First-principles data

Within r2SCAN, trigonal BaSnSb2O8 (P-3m1, No. 164) is found to have a lowest optical phonon at the zone centre (negative if imaginary) of -99.08 cm⁻¹, a mean electronic relative permittivity of 3.313 and a long-wavelength refractive index (mean over directions) of 1.820.
BiOF (P3m1) was studied in SevenNet-l3i5+D3(BJ) (machine-learned potential), where its lowest optical phonon at the zone centre (negative if imaginary) equals 106.3 cm⁻¹.
Within N12, cubic gallium niobate (GaNbO4) (F-43m, No. 216) is found to have a lowest optical phonon at the zone centre (negative if imaginary) of 38.36 cm⁻¹, a mean electronic relative permittivity of 2.359, a long-wavelength refractive index (mean over directions) of 1.536 and a birefringence (extraordinary less ordinary index) of 0.000.
orthorhombic Be4Te3Se (Amm2, No. 38) (+3% biaxial strain parallel to (010), zero out-of-plane strain) was studied in HISS, where its lowest optical phonon at the zone centre (negative if imaginary) equals 39.66 cm⁻¹.
Within r2SCAN, tetragonal SnSi5 (I-4m2, No. 119) (uniaxially strained by +3.6% along [110]) is found to have a lowest optical phonon at the zone centre (negative if imaginary) of 93.12 cm⁻¹, a mean lattice thermal conductivity at 300 K of 46.47 W/(m K), a lattice thermal conductivity across the c axis at 300 K of 55.01 W/(m K) and a mean lattice thermal conductivity at 300 K with a single isotope of each element of 50.88 W/(m K).
monoclinic Fr2CsK3Cl6 (C2/m, No. 12) was studied in PBEsol, where its lowest optical phonon at the zone centre (negative if imaginary) equals 36.71 cm⁻¹, its mean electronic relative permittivity equals 2.525 and its long-wavelength refractive index (mean over directions) equals 1.589.
rhombohedral BaSrNBr (R3m, No. 160) was studied in vdW-DF2, where its lowest optical phonon at the zone centre (negative if imaginary) equals 70.06 cm⁻¹.
orthorhombic PH2F3 (Cmcm, No. 63) (pressure: 1 GPa) was studied in PBEsol+D3, where its lowest optical phonon at the zone centre (negative if imaginary) equals 10.82 cm⁻¹.
Within PET-OMat-S (machine-learned potential), Ba2SrCa7Zn2 (I4mm) (on the lattice of Ba2SrCa7Mg2) is found to have a lowest optical phonon at the zone centre (negative if imaginary) of 37.86 cm⁻¹.
trigonal SrPtWO6 (P312, No. 149) was studied in r2SCAN, where its lowest optical phonon at the zone centre (negative if imaginary) equals 95.31 cm⁻¹, its mean electronic relative permittivity equals 4.792, its long-wavelength refractive index (mean over directions) equals 2.189 and its birefringence (extraordinary less ordinary index) equals -0.568.
Within r2SCAN, rhombohedral Sr2SbBr (R-3m, No. 166) is found to have a lowest optical phonon at the zone centre (negative if imaginary) of 54.82 cm⁻¹, a mean lattice thermal conductivity at 300 K of 0.719 W/(m K), a lattice thermal conductivity across the c axis at 300 K of 0.782 W/(m K), a lattice thermal conductivity along the c axis at 300 K of 0.594 W/(m K) and a mean lattice thermal conductivity at 300 K with a single isotope of each element of 0.721 W/(m K).
rhombohedral CdTlPSe (R3m, No. 160) was studied in PET-MAD-S 1.6 (machine-learned potential), where its lowest optical phonon at the zone centre (negative if imaginary) equals 31.90 cm⁻¹.
Within r²SCAN+D3(BJ), MgTaVO2F8 (Cm) is found to have a lowest optical phonon at the zone centre (negative if imaginary) of 43.44 cm⁻¹.
Within r2SCAN, ScPt2Zn (I4/mmm) (-0.75% uniaxial strain along [100]) is found to have a lowest optical phonon at the zone centre (negative if imaginary) of 100.3 cm⁻¹.
Within r2SCAN, trigonal Sn4SiGe3 (P3m1, No. 156) is found to have a lowest optical phonon at the zone centre (negative if imaginary) of 39.32 cm⁻¹.
orthorhombic BiSbS3 (Pmn2_1, No. 31) (using the BiSbSe3 cell parameters) was studied in SevenNet-0+D3(BJ) (machine-learned potential), where its lowest optical phonon at the zone centre (negative if imaginary) equals -44.82 cm⁻¹.
Within HSE06, GeCu2O4 (Fddd) (+1% biaxial strain in the (110) plane) is found to have a lowest optical phonon at the zone centre (negative if imaginary) of 116.1 cm⁻¹.
Within HSE06, orthorhombic Al3GaSb2Bi2 (Fmm2, No. 42) is found to have a lowest optical phonon at the zone centre (negative if imaginary) of 54.61 cm⁻¹.
Within r2SCAN, HgMg3Se3Te (P3m1) (+2.4% biaxial strain in the (11-20) plane, other dimensions held) is found to have a lowest optical phonon at the zone centre (negative if imaginary) of 26.32 cm⁻¹.
Within r²SCAN+D3(BJ), Sb2Se2Te (R-3m) (-3% uniaxial strain along [11-20], other dimensions held) is found to have a lowest optical phonon at the zone centre (negative if imaginary) of 50.73 cm⁻¹.
tetragonal BaCu2Si2N (I4/mmm, No. 139) was studied in r2SCAN, where its lowest optical phonon at the zone centre (negative if imaginary) equals 100.6 cm⁻¹.
Within r2SCAN, monoclinic Li5AuO4 (C2/m, No. 12) is found to have a lowest optical phonon at the zone centre (negative if imaginary) of 177.8 cm⁻¹, a mean electronic relative permittivity of 3.583 and a long-wavelength refractive index (mean over directions) of 1.893.
tetragonal In2AlP2As (I-4m2, No. 119) (pressure: 1 GPa) was studied in PBEsol, where its lowest optical phonon at the zone centre (negative if imaginary) equals 52.55 cm⁻¹, its mean lattice thermal conductivity at 300 K equals 18.39 W/(m K), its lattice thermal conductivity across the c axis at 300 K equals 21.24 W/(m K) and its mean lattice thermal conductivity at 300 K with a single isotope of each element equals 18.42 W/(m K).
Within HSEsol, cubic copper(I) tetracyanoborate (CuBC4N4) (P-43m, No. 215) (uniaxially strained by -3% along [001]) is found to have a lowest optical phonon at the zone centre (negative if imaginary) of 85.04 cm⁻¹.